Computed values

DFT-r2SCAN gives AuHfN (space group I4/mmm) a calculated bandgap of 0.00 eV.

r²SCAN+U gives ScMoO2 (space group C2/c) a calculated bandgap of 0.40 eV.